Relaxed structures from a DFT study of these cases:
- Co(CO)3(NO) adsorbed on a full inhibitor layer of (dimethylamino)trimethylsilane (bound by SiMe3(NMe2) + H* → SiC3H9* + C2H7N; 0.7 per nm²) on methylated amorphous SiO2 (a model of SiOCH), with 2.8 Si-CH3 and 1.4 OH per nm²
- the reaction Co(CO)3(NO) → Co(CO)2(NO)* + CO at a full inhibitor layer of (dimethylamino)trimethylsilane (bound by SiMe3(NMe2) + H* → SiC3H9* + C2H7N; 0.7 per nm²) on methylated amorphous SiO2 (a model of SiOCH), with 2.8 Si-CH3 and 1.4 OH per nm²

They can include metastable forms and reference structures, such as a clean host or a free molecule. Learned potentials proposed many of the starting structures, and made any amorphous part.

A slab (C10CoH28NO60Si30), relaxed in r2SCAN+rVV10 with the first 34 atoms held:
130
Lattice="12.0481 0 0 -0.1842 12.0409 0 0 0 27.5" pbc="T T F"
H 6.495 8.504 6
H 1.397 2.37 6.221
H 5.891 4.253 6.189
H 11.44 11.547 6.235
O 0.269 11.591 6.618
O 0.771 2.226 6.933
O 8.161 3.645 7.092
H 10.633 4.226 7.212
Si 6.606 3.958 7.436
Si 6.571 8.685 7.449
Si 0.771 0.764 7.654
O 7.192 10.182 7.743
H 2.94 4.14 7.884
Si 9.444 3.98 8.027
O 5.941 2.668 8.148
O 7.549 7.546 8.092
O 5.076 8.57 8.086
O 2.237 0.405 8.21
O 6.488 5.182 8.481
O 9.145 0.083 8.704
O 11.695 0.874 8.784
O 9.067 5.368 8.81
O 3.884 10.753 8.875
O 9.703 2.679 8.951
Si 7.654 6.183 8.968
Si 7.948 10.878 9
Si 3.326 0.06 9.347
Si 10.2 1.178 9.301
Si 4.285 9.267 9.312
O 8.806 9.659 9.647
O 2.968 8.441 9.835
O 6.863 11.426 10.101
O 5.329 9.28 10.562
O 2.308 11.819 10.685
Si 3.005 4.297 9.332
O 2.982 5.888 9.501
O 4.475 1.164 9.665
Si 5.368 2.518 9.674
O 4.377 3.745 9.985
O 1.787 3.58 10.133
O 7.293 6.468 10.513
Si 2.834 7.034 10.6
O 6.531 2.644 10.827
O 10.336 1.08 10.9
Si 9.208 9.475 11.209
O 1.399 6.822 11.333
O 10.702 9.991 11.45
O 11.731 3.249 11.574
O 4.122 7.049 11.601
Si 1.3 3.312 11.656
O 9.009 7.963 11.72
Si 7.106 11.472 11.715
Si 10.474 2.309 11.942
O 9.06 3.156 11.87
Si 7.657 7.098 11.948
Si 4.962 8.416 11.924
O 7.953 0.854 12.027
Si 7.597 2.416 12.037
Si 2.008 0.299 12.129
O 8.195 10.359 12.095
O 1.984 1.933 12.205
O 0.32 11.827 12.314
O 6.402 7.981 12.519
O 1.711 4.579 12.614
Si 11.473 10.566 12.746
Si 1.176 6.117 12.788
O 5.889 11.295 12.765
O 3.983 9.279 12.873
O 4.802 4.334 13.028
O 7.956 5.963 13.033
O 0.356 9.329 13.212
O 2.737 11.641 13.269
O 10.751 1.755 13.418
O 11.736 6.087 13.437
O 7.137 2.732 13.563
H 9.255 3.946 13.718
O 1.962 7.151 13.786
O 10.438 11.154 13.859
Si 3.36 10.308 13.965
N 4.434 4.041 14.076
Si 1.167 8.485 14.336
Si 5.972 11.266 14.434
Si 10.338 0.607 14.481
O 9.232 4.347 14.598
Si 8.511 5.814 14.558
H 6.981 9.1 14.731
H 8.256 10.311 14.729
O 8.772 0.864 14.774
Si 7.451 1.816 14.915
O 9.688 6.907 14.878
O 2.278 9.515 14.885
O 6.236 0.745 14.978
O 1.024 2.718 15.013
Si 11.271 6.55 14.969
O 4.527 10.753 14.96
C 7.245 10.104 15.068
C 2.065 3.127 15.236
O 0.053 7.924 15.364
Co 3.698 3.748 15.513
H 6.288 5.448 15.54
O 11.195 0.773 15.812
C 7.158 6.062 15.774
H 6.845 7.108 15.761
H 11.293 4.319 16.024
H 7.225 10.113 16.16
C 11.651 5.315 16.277
C 7.53 2.733 16.502
C 3.485 5.224 16.482
H 0.676 5.275 16.469
H 8.507 3.194 16.632
H 6.768 3.504 16.591
C 4.248 2.54 16.716
H 7.483 5.829 16.79
H 1.074 10.747 16.864
H 1.891 0.34 17.043
O 3.345 6.198 17.063
H 11.17 5.633 17.206
H 10.094 10.21 17.166
H 7.366 2.008 17.303
Si 11.49 0.313 17.37
C 0.981 11.668 17.443
O 4.531 1.759 17.499
C 10.037 11.071 17.837
H 9.026 11.481 17.771
H 0.018 2.595 18.12
H 10.343 2.284 18.335
C 11.337 1.84 18.424
H 1.276 11.442 18.471
H 10.184 10.709 18.857
H 11.51 1.616 19.479

A slab (C10CoH28NO60Si30), relaxed in r2SCAN+rVV10 with the first 34 atoms held:
130
Lattice="12.0481 0 0 -0.1842 12.0409 0 0 0 27.5" pbc="T T F"
H 6.495 8.504 6
H 1.397 2.37 6.221
H 5.891 4.253 6.189
H 11.44 11.547 6.235
O 0.269 11.591 6.618
O 0.771 2.226 6.933
O 8.161 3.645 7.092
H 10.633 4.226 7.212
Si 6.606 3.958 7.436
Si 6.571 8.685 7.449
Si 0.771 0.764 7.654
O 7.192 10.182 7.743
H 2.94 4.14 7.884
Si 9.444 3.98 8.027
O 5.941 2.668 8.148
O 7.549 7.546 8.092
O 5.076 8.57 8.086
O 2.237 0.405 8.21
O 6.488 5.182 8.481
O 9.145 0.083 8.704
O 11.695 0.874 8.784
O 9.067 5.368 8.81
O 3.884 10.753 8.875
O 9.703 2.679 8.951
Si 7.654 6.183 8.968
Si 7.948 10.878 9
Si 3.326 0.06 9.347
Si 10.2 1.178 9.301
Si 4.285 9.267 9.312
O 8.806 9.659 9.647
O 2.968 8.441 9.835
O 6.863 11.426 10.101
O 5.329 9.28 10.562
O 2.308 11.819 10.685
Si 3.014 4.298 9.33
O 3.007 5.893 9.466
O 4.472 1.164 9.661
Si 5.365 2.515 9.668
O 4.384 3.747 9.989
O 1.802 3.596 10.15
O 7.307 6.461 10.517
Si 2.847 7.023 10.578
O 6.536 2.625 10.807
O 10.324 1.09 10.904
Si 9.202 9.481 11.214
O 1.404 6.794 11.288
O 11.725 3.265 11.536
O 10.678 10.028 11.49
O 4.135 7.027 11.578
Si 1.297 3.316 11.665
O 9.018 7.967 11.719
Si 7.095 11.468 11.713
Si 10.465 2.339 11.925
O 9.036 3.159 11.869
Si 4.968 8.396 11.914
Si 7.576 2.413 12.035
Si 7.675 7.089 11.953
Si 2 0.295 12.131
O 7.935 0.847 12.063
O 8.174 10.349 12.098
O 1.963 1.929 12.213
O 0.31 11.833 12.334
O 6.407 7.962 12.516
O 1.686 4.577 12.64
O 5.862 11.267 12.738
Si 1.155 6.123 12.751
Si 11.424 10.614 12.797
O 3.971 9.244 12.858
O 8.004 5.965 13.04
O 0.258 9.366 13.318
O 2.73 11.612 13.259
O 10.759 1.833 13.416
O 11.695 6.122 13.357
O 7.06 2.757 13.533
O 1.925 7.177 13.737
H 9.211 3.887 13.765
Si 3.349 10.274 13.945
O 10.388 11.258 13.885
Si 1.129 8.477 14.358
Si 5.965 11.245 14.4
Si 10.32 0.722 14.505
O 9.14 4.273 14.648
Si 8.492 5.775 14.585
H 7.076 9.116 14.68
O 8.768 1.027 14.839
H 8.277 10.399 14.761
O 6.22 0.723 14.929
Si 7.365 1.87 14.906
Si 11.302 6.466 14.94
O 2.269 9.494 14.884
O 4.529 10.71 14.933
O 9.712 6.799 14.964
C 7.266 10.124 15.051
H 6.214 5.496 15.435
O 0.064 7.836 15.394
H 11.427 4.144 15.749
C 7.09 6.075 15.732
H 6.816 7.131 15.702
O 11.222 0.907 15.81
H 0.877 5.039 16.065
C 11.834 5.106 16.058
H 7.199 10.105 16.142
O 3.427 1.302 16.165
C 7.179 2.782 16.487
H 6.267 3.381 16.492
H 8.026 3.42 16.72
H 7.338 5.829 16.764
H 11.558 10.066 16.803
H 1.058 10.909 16.885
N 3.773 0.668 17.058
H 11.514 5.308 17.082
H 7.078 2.029 17.273
Si 11.402 0.401 17.379
C 0.076 10.82 17.357
O 4.565 8.977 17.586
H 8.917 11.536 17.554
H 1.263 1.929 17.765
C 4.362 10.061 17.876
C 9.71 0.197 18.131
H 9.177 1.149 18.167
C 0.307 1.735 18.255
H 11.791 2.671 18.256
Co 4.04 11.762 18.317
H 0.228 10.435 18.369
C 5.698 0.189 19.199
H 9.59 11.857 19.153
H 0.507 1.464 19.294
C 2.843 11.602 19.623
O 6.642 0.507 19.759
O 2.056 11.503 20.445

A slab (C10CoH28NO60Si30), relaxed in r2SCAN+rVV10 with the first 34 atoms held:
130
Lattice="12.0481 0 0 -0.1842 12.0409 0 0 0 27.5" pbc="T T F"
H 6.495 8.504 6
H 1.397 2.37 6.221
H 5.891 4.253 6.189
H 11.44 11.547 6.235
O 0.269 11.591 6.618
O 0.771 2.226 6.933
O 8.161 3.645 7.092
H 10.633 4.226 7.212
Si 6.606 3.958 7.436
Si 6.571 8.685 7.449
Si 0.771 0.764 7.654
O 7.192 10.182 7.743
H 2.94 4.14 7.884
Si 9.444 3.98 8.027
O 5.941 2.668 8.148
O 7.549 7.546 8.092
O 5.076 8.57 8.086
O 2.237 0.405 8.21
O 6.488 5.182 8.481
O 9.145 0.083 8.704
O 11.695 0.874 8.784
O 9.067 5.368 8.81
O 3.884 10.753 8.875
O 9.703 2.679 8.951
Si 7.654 6.183 8.968
Si 7.948 10.878 9
Si 3.326 0.06 9.347
Si 10.2 1.178 9.301
Si 4.285 9.267 9.312
O 8.806 9.659 9.647
O 2.968 8.441 9.835
O 6.863 11.426 10.101
O 5.329 9.28 10.562
O 2.308 11.819 10.685
Si 3.018 4.3 9.331
O 3.019 5.895 9.469
O 4.473 1.164 9.662
Si 5.368 2.513 9.671
O 4.386 3.745 9.99
O 1.805 3.605 10.155
O 7.302 6.464 10.515
Si 2.852 7.024 10.581
O 6.535 2.624 10.815
O 10.329 1.088 10.902
Si 9.204 9.478 11.211
O 1.411 6.79 11.293
O 11.726 3.269 11.536
O 10.686 10.019 11.469
O 4.134 7.036 11.588
Si 1.297 3.318 11.668
O 9.018 7.964 11.718
Si 7.097 11.465 11.715
Si 10.469 2.336 11.923
O 9.041 3.157 11.866
Si 4.967 8.406 11.921
Si 7.583 2.407 12.037
Si 7.669 7.094 11.95
Si 2.006 0.295 12.133
O 7.944 0.843 12.056
O 8.179 10.348 12.096
O 1.96 1.929 12.212
O 0.32 11.821 12.331
O 6.407 7.971 12.517
O 1.686 4.573 12.653
Si 1.159 6.121 12.756
Si 11.439 10.592 12.776
O 5.87 11.27 12.75
O 3.976 9.255 12.871
O 7.988 5.965 13.035
O 0.274 9.336 13.279
O 2.742 11.627 13.261
O 10.768 1.815 13.406
O 11.696 6.135 13.352
O 7.089 2.74 13.546
H 9.206 3.901 13.734
O 1.936 7.165 13.748
O 10.406 11.224 13.87
Si 3.353 10.288 13.959
Si 1.139 8.475 14.348
Si 5.968 11.241 14.417
Si 10.352 0.689 14.488
O 9.166 4.289 14.619
Si 8.495 5.78 14.573
H 7.05 9.098 14.693
H 8.272 10.362 14.742
O 8.801 0.978 14.833
Si 7.413 1.842 14.91
Si 11.291 6.486 14.929
O 9.702 6.822 14.946
O 2.253 9.514 14.877
O 6.248 0.717 14.95
O 4.527 10.723 14.954
O 3.582 2.605 15.091
C 7.263 10.105 15.052
H 6.229 5.466 15.436
O 0.063 7.85 15.385
H 11.383 4.167 15.748
C 7.098 6.054 15.734
H 6.812 7.108 15.717
O 11.283 0.879 15.77
N 3.584 3.306 16
H 0.852 5.04 16.032
C 11.81 5.123 16.048
H 7.216 10.096 16.144
C 7.301 2.769 16.486
H 6.455 3.454 16.476
O 3.614 7.173 16.546
H 8.205 3.329 16.712
H 11.121 9.957 16.745
H 1.699 11.66 16.723
H 7.359 5.796 16.762
C 3.583 6.07 16.834
H 11.513 5.333 17.078
Si 11.628 0.322 17.291
H 1.844 1.301 17.265
H 7.124 2.041 17.282
Co 3.561 4.34 17.276
H 9.631 10.684 17.347
C 1.432 0.305 17.445
C 10.716 10.659 17.477
H 11.206 2.531 18.313
H 9.764 1.515 18.39
C 2.163 4.207 18.372
H 1.564 12.031 18.442
C 10.853 1.513 18.492
C 4.897 4.253 18.454
H 10.917 10.252 18.471
O 1.276 4.112 19.084
O 5.744 4.205 19.218
H 11.09 1.258 19.527

A slab (C7H28O56Si30), relaxed in r2SCAN+rVV10 with the first 34 atoms held:
121
Lattice="12.0481 0 0 -0.1842 12.0409 0 0 0 27.5" pbc="T T F"
H 6.495 8.504 6
H 1.397 2.37 6.221
H 5.891 4.253 6.189
H 11.44 11.547 6.235
O 0.269 11.591 6.618
O 0.771 2.226 6.933
O 8.161 3.645 7.092
H 10.633 4.226 7.212
Si 6.606 3.958 7.436
Si 6.571 8.685 7.449
Si 0.771 0.764 7.654
O 7.192 10.182 7.743
H 2.94 4.14 7.884
Si 9.444 3.98 8.027
O 5.941 2.668 8.148
O 7.549 7.546 8.092
O 5.076 8.57 8.086
O 2.237 0.405 8.21
O 6.488 5.182 8.481
O 9.145 0.083 8.704
O 11.695 0.874 8.784
O 9.067 5.368 8.81
O 3.884 10.753 8.875
O 9.703 2.679 8.951
Si 7.654 6.183 8.968
Si 7.948 10.878 9
Si 3.326 0.06 9.347
Si 10.2 1.178 9.301
Si 4.285 9.267 9.312
O 8.806 9.659 9.647
O 2.968 8.441 9.835
O 6.863 11.426 10.101
O 5.329 9.28 10.562
O 2.308 11.819 10.685
Si 3.017 4.298 9.33
O 3.013 5.893 9.467
O 4.472 1.164 9.662
Si 5.367 2.514 9.669
O 4.385 3.746 9.99
O 1.804 3.597 10.149
O 7.306 6.461 10.517
Si 2.848 7.023 10.578
O 6.537 2.623 10.807
O 10.325 1.09 10.904
Si 9.201 9.482 11.213
O 1.404 6.791 11.285
O 11.726 3.266 11.535
O 10.677 10.031 11.485
O 4.133 7.031 11.582
Si 1.298 3.316 11.664
O 9.019 7.968 11.719
Si 7.092 11.468 11.715
Si 10.467 2.339 11.924
O 9.038 3.158 11.868
Si 4.968 8.399 11.917
Si 7.578 2.411 12.035
Si 7.675 7.09 11.951
Si 2.003 0.294 12.133
O 7.936 0.846 12.063
O 8.171 10.348 12.098
O 1.962 1.928 12.213
O 0.314 11.83 12.338
O 6.408 7.961 12.516
O 1.686 4.575 12.641
Si 1.155 6.121 12.749
O 5.861 11.272 12.742
Si 11.425 10.611 12.793
O 3.978 9.249 12.866
O 8.006 5.965 13.037
O 0.253 9.358 13.31
O 2.735 11.616 13.26
O 10.763 1.831 13.415
O 11.696 6.123 13.355
O 7.067 2.758 13.534
O 1.926 7.173 13.736
H 9.206 3.885 13.768
O 10.389 11.253 13.882
Si 3.353 10.279 13.954
Si 1.13 8.476 14.351
Si 5.961 11.248 14.407
Si 10.325 0.717 14.501
O 9.144 4.277 14.648
Si 8.496 5.778 14.581
H 7.096 9.125 14.634
O 8.776 1.026 14.841
H 8.277 10.419 14.778
O 6.226 0.726 14.934
Si 7.373 1.868 14.907
Si 11.304 6.469 14.937
O 2.266 9.494 14.877
O 4.527 10.714 14.949
O 9.714 6.803 14.963
C 7.265 10.123 15.043
H 6.209 5.532 15.419
O 0.067 7.837 15.393
H 11.453 4.141 15.721
C 7.095 6.087 15.727
H 6.847 7.15 15.709
O 11.234 0.897 15.803
H 0.877 5.062 16.088
C 11.834 5.106 16.053
H 7.18 10.068 16.131
C 7.202 2.789 16.485
H 6.329 3.441 16.468
H 8.081 3.378 16.731
H 7.335 5.821 16.757
H 11.856 10.103 16.866
H 1.239 11.136 16.908
H 11.481 5.286 17.071
H 7.036 2.047 17.27
Si 11.418 0.4 17.372
C 0.278 10.94 17.389
H 9.073 11.24 17.468
H 1.096 2.101 17.85
H 9.075 0.862 18.035
C 9.548 12.031 18.055
C 0.138 1.819 18.293
H 11.537 2.698 18.269
H 0.481 10.613 18.412
H 9.612 11.682 19.089
H 0.316 1.561 19.34

A slab (C10CoH28NO60Si30), relaxed in r2SCAN+rVV10 with the first 34 atoms held:
130
Lattice="12.0481 0 0 -0.1842 12.0409 0 0 0 27.5" pbc="T T F"
H 6.495 8.504 6
H 1.397 2.37 6.221
H 5.891 4.253 6.189
H 11.44 11.547 6.235
O 0.269 11.591 6.618
O 0.771 2.226 6.933
O 8.161 3.645 7.092
H 10.633 4.226 7.212
Si 6.606 3.958 7.436
Si 6.571 8.685 7.449
Si 0.771 0.764 7.654
O 7.192 10.182 7.743
H 2.94 4.14 7.884
Si 9.444 3.98 8.027
O 5.941 2.668 8.148
O 7.549 7.546 8.092
O 5.076 8.57 8.086
O 2.237 0.405 8.21
O 6.488 5.182 8.481
O 9.145 0.083 8.704
O 11.695 0.874 8.784
O 9.067 5.368 8.81
O 3.884 10.753 8.875
O 9.703 2.679 8.951
Si 7.654 6.183 8.968
Si 7.948 10.878 9
Si 3.326 0.06 9.347
Si 10.2 1.178 9.301
Si 4.285 9.267 9.312
O 8.806 9.659 9.647
O 2.968 8.441 9.835
O 6.863 11.426 10.101
O 5.329 9.28 10.562
O 2.308 11.819 10.685
Si 3.006 4.296 9.333
O 3.009 5.892 9.469
O 4.477 1.163 9.666
Si 5.364 2.52 9.669
O 4.375 3.744 9.99
O 1.795 3.595 10.157
O 7.316 6.461 10.518
Si 2.855 7.023 10.581
O 6.54 2.665 10.802
O 10.35 1.084 10.902
Si 9.199 9.492 11.218
O 1.42 6.787 11.301
O 10.676 10.037 11.49
O 11.748 3.237 11.597
O 4.143 7.037 11.581
Si 1.318 3.305 11.682
O 9.028 7.976 11.72
Si 7.102 11.497 11.714
Si 10.481 2.309 11.95
O 9.075 3.171 11.856
Si 4.991 8.392 11.919
O 7.971 0.877 11.975
Si 7.609 2.436 12.001
Si 7.692 7.09 11.951
Si 2.006 0.285 12.129
O 8.161 10.359 12.103
O 1.992 1.917 12.218
O 0.318 11.823 12.351
O 6.431 7.964 12.515
O 1.713 4.565 12.65
Si 1.186 6.109 12.763
Si 11.451 10.583 12.798
O 5.886 11.387 12.782
O 4.055 9.242 12.918
O 8.023 5.966 13.036
O 2.761 11.572 13.202
O 0.289 9.322 13.281
O 10.718 1.77 13.443
O 11.727 6.11 13.369
O 7.116 2.759 13.514
H 9.249 3.927 13.681
O 1.962 7.16 13.75
O 4.462 4.514 13.825
O 10.431 11.186 13.92
Si 3.367 10.275 13.958
N 4.526 3.514 14.409
Si 1.156 8.463 14.354
Si 5.921 11.355 14.444
Si 10.25 0.634 14.501
O 9.203 4.277 14.582
Si 8.532 5.769 14.572
O 8.646 0.828 14.659
H 8.198 10.356 14.745
H 6.869 9.204 14.843
Si 7.423 1.885 14.885
Si 11.331 6.457 14.948
O 2.277 9.499 14.874
O 6.115 0.871 14.997
O 9.742 6.8 14.963
O 4.492 10.806 14.966
C 7.19 10.212 15.119
O 1.768 1.054 15.371
C 2.865 1.4 15.362
Co 4.407 2.231 15.403
O 0.094 7.828 15.395
H 6.286 5.421 15.507
C 7.143 6.052 15.74
H 6.821 7.092 15.651
H 11.408 4.145 15.783
O 10.945 0.885 15.909
H 0.893 4.989 16.046
C 11.854 5.097 16.07
H 7.191 10.274 16.21
C 7.648 2.729 16.499
H 8.705 2.95 16.648
H 7.077 3.644 16.613
O 3.615 5.715 16.589
C 3.465 6.832 16.594
H 7.438 5.889 16.777
H 11.495 10.026 16.779
H 0.963 10.931 16.798
C 4.525 2.571 17.125
H 11.572 5.32 17.102
H 7.32 2.029 17.271
C 0.013 10.793 17.316
Si 11.277 0.331 17.435
H 8.851 11.353 17.713
H 1.096 1.916 17.816
O 4.478 2.9 18.224
C 9.653 0.003 18.293
C 0.153 1.683 18.313
H 11.605 2.598 18.345
H 0.231 10.396 18.311
H 9.082 0.92 18.445
H 0.378 1.397 19.343
H 9.634 11.591 19.274

A slab (C9CoH28NO59Si30), relaxed in r2SCAN+rVV10 with the first 34 atoms held:
128
Lattice="12.0481 0 0 -0.1842 12.0409 0 0 0 27.5" pbc="T T F"
H 6.495 8.504 6
H 1.397 2.37 6.221
H 5.891 4.253 6.189
H 11.44 11.547 6.235
O 0.269 11.591 6.618
O 0.771 2.226 6.933
O 8.161 3.645 7.092
H 10.633 4.226 7.212
Si 6.606 3.958 7.436
Si 6.571 8.685 7.449
Si 0.771 0.764 7.654
O 7.192 10.182 7.743
H 2.94 4.14 7.884
Si 9.444 3.98 8.027
O 5.941 2.668 8.148
O 7.549 7.546 8.092
O 5.076 8.57 8.086
O 2.237 0.405 8.21
O 6.488 5.182 8.481
O 9.145 0.083 8.704
O 11.695 0.874 8.784
O 9.067 5.368 8.81
O 3.884 10.753 8.875
O 9.703 2.679 8.951
Si 7.654 6.183 8.968
Si 7.948 10.878 9
Si 3.326 0.06 9.347
Si 10.2 1.178 9.301
Si 4.285 9.267 9.312
O 8.806 9.659 9.647
O 2.968 8.441 9.835
O 6.863 11.426 10.101
O 5.329 9.28 10.562
O 2.308 11.819 10.685
Si 3.007 4.297 9.332
O 3.015 5.893 9.467
O 4.478 1.162 9.665
Si 5.364 2.52 9.668
O 4.374 3.743 9.99
O 1.794 3.598 10.155
O 7.315 6.46 10.519
Si 2.855 7.022 10.58
O 6.54 2.666 10.8
O 10.346 1.085 10.902
Si 9.196 9.491 11.219
O 1.418 6.783 11.294
O 10.674 10.032 11.496
O 11.747 3.236 11.593
O 4.141 7.038 11.582
Si 1.318 3.305 11.679
O 9.024 7.976 11.722
Si 7.101 11.499 11.713
Si 10.48 2.311 11.948
O 9.074 3.174 11.855
Si 4.989 8.393 11.919
O 7.968 0.88 11.977
Si 7.607 2.439 12
Si 7.688 7.089 11.953
Si 2 0.285 12.127
O 8.16 10.361 12.103
O 1.994 1.918 12.213
O 0.307 11.835 12.338
O 6.428 7.965 12.516
O 1.712 4.564 12.648
Si 1.184 6.109 12.758
Si 11.45 10.591 12.797
O 5.883 11.39 12.78
O 4.054 9.247 12.915
O 8.014 5.965 13.04
O 2.741 11.564 13.208
O 0.306 9.344 13.282
O 10.716 1.776 13.443
O 11.724 6.11 13.361
O 7.112 2.766 13.513
H 9.255 3.931 13.686
O 1.958 7.162 13.741
O 4.437 4.573 13.921
O 10.432 11.193 13.922
Si 3.363 10.273 13.959
Si 1.158 8.464 14.349
Si 5.917 11.362 14.441
Si 10.248 0.642 14.501
N 4.526 3.554 14.467
O 9.199 4.278 14.587
Si 8.528 5.772 14.575
O 8.644 0.835 14.657
H 8.193 10.362 14.737
Si 7.42 1.891 14.883
Si 11.328 6.461 14.94
H 6.864 9.213 14.859
O 2.291 9.48 14.886
O 6.11 0.878 14.991
O 9.74 6.803 14.954
O 4.488 10.815 14.964
C 7.187 10.223 15.12
O 1.743 1.121 15.318
C 2.849 1.437 15.333
Co 4.401 2.24 15.419
O 0.085 7.836 15.383
H 6.282 5.449 15.536
H 6.85 7.108 15.686
H 11.46 4.14 15.752
C 7.155 6.062 15.759
O 10.939 0.896 15.91
H 0.901 5.044 16.079
C 11.858 5.105 16.064
H 7.197 10.299 16.21
C 7.641 2.729 16.501
H 7.062 3.639 16.621
H 8.696 2.958 16.65
H 7.464 5.885 16.79
H 11.521 10.044 16.764
H 0.98 10.964 16.752
H 11.53 5.303 17.088
C 4.51 2.527 17.15
H 7.319 2.022 17.269
C 0.043 10.814 17.291
Si 11.299 0.346 17.431
H 8.878 11.366 17.744
H 1.128 1.925 17.791
C 9.69 0.014 18.315
C 0.187 1.698 18.295
H 11.645 2.617 18.328
O 4.452 2.823 18.259
H 0.287 10.417 18.279
H 9.123 0.932 18.478
H 0.418 1.416 19.325
H 9.687 11.6 19.292
